Calculated properties

formula  symmetry  functional  mean density of states in a window of roughly ±0.2 eV centred on EF [states/eV per atom]
AgAuPdSn  Pmn2₁  rSCAN  0.377